## YCuSTe [P21/c]
r2SCAN+rVV10 results
calculated electronic band gap: 0.7 eV

## Zr2SiGeO8 [I-4m2]
rigid-ion Morse (force field) results
atomic volume: 11 A^3/atom

## Ag2BiAlS4 [Pmn2_1], mercury substituting for silver, 1 of 8 replaced
DFT (r2SCAN) results
lattice parameter along the a axis: 8.955 angstrom
unit-cell parameter b: 6.703 angstrom
unit cell dimension c: 6.420 angstrom
⟨d_NN⟩ (dopant site, 4-fold coordination): 2.629 angstrom
volume change per atom: 0.822 %

## Zr2TaTe6 [C2/m]
MS1 results
remark: doubtful: it includes the strain energy of another functional's geometry
ΔH_f: -0.7 eV atom⁻¹

## YPt2Ge [P6_3/mmc], (11-20) surface plane, slab thickness = 10.8 Å
r2SCAN+SOC results
DOS within ~0.2 eV of E_F: 0.428 states/eV per atom

## RbScFeCl6 [P312], neutral native rubidium interstitial, relative to the pure elements, supercell of 27 atoms
DFT (r2SCAN) results
energy of formation: -1.2 eV

## La2Ni3PtSi3Ge [P-4m2]
r2SCAN+rVV10 results
calculated electronic band gap: 0.0 eV

## Ni8Ga2Sb, (001)-oriented slab, thickness ≈ 11 Å, indices referred to the ordered cell, Co substituted for the outermost Ni
DFT-PBEsol results
DOS within ~0.2 eV of E_F: 0.928 states/eV per atom
spin polarization P close to the Fermi level: -33.86 %
maximum spin magnetic moment on a single atom: 1.643 μ_B

## Co2Ni [I4/mmm], (110) surface, 5.2 Å film
DFT-PBEsol results
work function φ: 4.9 eV

## Sc6In2O [Fm-3m], Si substituting for In, 1 in 8
DFT (r2SCAN) results
substitution energy E_sub: 0.1 eV

## Ga2AlB3As6 [Cm], neutral native boron interstitial, 48-atom supercell
DFT (LDA) results
remark: doubtful
net μ_spin per cell: 0.458 μ_B
maximum spin magnetic moment on a single atom: 0.045 μ_B

## RbInSbH [R3m]
AM05 results
calculated electronic band gap: 0.8 eV

## CaMgPt2Al, (100)-oriented slab, thickness ≈ 10 Å, In substituted for the outermost Al
vdW-DF3-opt1 results
calculated electronic band gap: 0.0 eV

## SnZnCrSe4 [Imma], gallium substituting for tin, 1 of 4 replaced
r2SCAN+rVV10 results
DOS within ~0.4 eV of E_F: 0.266 states/eV per atom
spin polarization P close to the Fermi level: 36.69 %
net μ_spin per cell: 11.58 μ_B
maximum spin magnetic moment on a single atom: 3.111 μ_B

## Co5NiGa6 [Cmmm], (010) surface plane, slab thickness = 6.0 Å
HISS results
remark: doubtful
work function φ: 4.6 eV

## IrIn3 [Pnma], (110) surface plane, slab thickness = 8.3 Å
hybrid DFT (HSE06) results
DOS within ~0.2 eV of E_F: 0.302 states/eV per atom

## ThCr2Si2-type SrCo2Si2, neutral silicon antisite on the cobalt site, relative to the pure elements, supercell of 25 atoms
DFT-PBEsol results
energy of formation: 1.2 eV

## TaNbWSi6 [Fmm2], neutral tantalum antisite on the silicon site (next to 1 Nb, 5 Si, 1 Ta and 3 W), relative to the pure elements, supercell of 27 atoms
DFT (r2SCAN) results
energy of formation: 1.9 eV

## Ti2Pt [I4/mmm], (100) surface plane, slab thickness = 11.0 Å
hybrid DFT (HSE06) results
calculated electronic band gap: 0.0 eV

## WMoC [Pca2_1], (100) surface plane, slab thickness = 6.0 Å
DFT (r2SCAN) results
DOS within ~0.2 eV of E_F: 0.624 states/eV per atom

## Rh5AuIn4 [P4/mmm], neutral missing indium atom (14-fold site), 40-atom supercell
DFT (r2SCAN) results
DOS within ~0.4 eV of E_F: 0.582 states/eV per atom

## Zr2CoRh2Ni3 [F222]
PET-OMat-S (machine-learned potential) results
K_0: 178 GPa

## MgBiO3 [R3], Pb substituting for Bi (site 1 of 2), 12.5% Pb
DFT (r2SCAN) results
lattice parameter along the a axis: 5.535 angstrom
unit cell dimension c: 14.23 angstrom
⟨d_NN⟩ (dopant site, 6-fold coordination): 2.382 angstrom
volume change per atom: -0.187 %

## Nb4WSe10 [Cm], neutral missing selenium atom (site 6 of 10), relative to the pure elements, supercell of 45 atoms
r2SCAN+rVV10 results
energy of formation: 2.5 eV

## GdTiO3 [Pnma], (100) surface, 5.6 Å film
DFT-PBEsol results
magnetic moment: 1.2 μB/atom

## LaAg2Zn2 [I4/mmm]
DFT (r2SCAN) results
atomic volume: 21 A^3/atom

## HfCuGa [P-62m]
hybrid DFT (HSE06) results
DOS within ~0.4 eV of E_F: 0.224 states/eV per atom

## L12 MnNi3 [Pm-3m], germanium substituting for nickel, 1 of 24 replaced
DFT-PBEsol results
remark: doubtful
net μ_spin per cell: 35.74 μ_B

## Sr2CaPt7Al2 [C2/m], Ge substituting for Al, 1 in 6
r2SCAN+SOC results
DOS within ~0.4 eV of E_F: 0.375 states/eV per atom

## HfZrV4 [F-43m], neutral V vacancy, 24-atom cell
r2SCAN+SOC results
DOS within ~0.4 eV of E_F: 1.687 states/eV per atom

## Ta2FeIr2NiZn2 [P-4m2], neutral missing nickel atom, 32-atom supercell
PBEsol+DMFT results
highest long-lived on-site d-electron moment in the paramagnetic (PM) phase: 0.503 μ_B
instantaneous d-shell moment (maximum over sites): 1.803 μ_B

## Rb4AuICl2 [P2/m], neutral missing gold atom, relative to the pure elements, supercell of 32 atoms
DFT (r2SCAN) results
energy of formation: 0.7 eV